Relaxed structures from a DFT study of the gas-phase ligand exchange Cu(acac)2 + SiH(CH3)3 → CuH(acac) + Si(CH3)3(OC(CH3)(CHC(CH3)(O))); acac: acetylacetonate

They can include metastable forms and fragments. Learned potentials proposed many of the starting structures.

The reactants' complex (13 C, 1 Cu, 24 H, 4 O and 1 Si atoms, doublet), relaxed in ωB97X-D3(BJ):
43
pbc="F F F"
Cu 1.117 -0.423 -0.432
C -0.492 -4.136 0.733
H -1.523 -3.855 0.469
H -0.117 -4.786 -0.073
H -0.49 -4.69 1.68
C 0.359 -2.888 0.787
O 0.344 -2.183 -0.27
C 1.1 -2.603 1.946
H 1.024 -3.29 2.789
C 2.008 -1.532 2.041
C 2.852 -1.379 3.285
H 2.657 -2.165 4.027
H 2.651 -0.393 3.73
H 3.915 -1.397 2.999
O 2.205 -0.653 1.147
C -0.644 0.54 -4.155
H -1.699 0.47 -3.848
H -0.384 -0.409 -4.648
H -0.525 1.371 -4.864
C 0.208 0.704 -2.919
O 0.141 -0.258 -2.091
C 0.974 1.869 -2.75
H 0.943 2.626 -3.533
C 1.756 2.122 -1.607
C 2.499 3.432 -1.489
H 2.112 3.977 -0.614
H 2.394 4.059 -2.384
H 3.563 3.226 -1.301
O 1.895 1.334 -0.623
C -2.618 0.916 2.571
H -3.654 1.259 2.42
H -2.095 1.674 3.176
H -2.653 -0.018 3.155
Si -1.76 0.651 0.926
H -0.371 0.187 1.22
C -2.645 -0.658 -0.069
H -2.751 -1.585 0.517
H -3.655 -0.317 -0.349
H -2.082 -0.899 -0.983
C -1.655 2.267 -0.01
H -2.662 2.665 -0.213
H -1.135 2.145 -0.971
H -1.104 3.02 0.576
